{"formula": "CdAlBiTe", "sg": "R3m", "xc": "r²SCAN+rVV10", "shear modulus [GPa]": 19, "Young's modulus [GPa]": 51}
{"formula": "LiPdGe", "sg": "P63/mmc", "case": "spin-orbit: if heavy", "xc": "linear response in r²SCAN", "electron-phonon coupling λ": 1.01}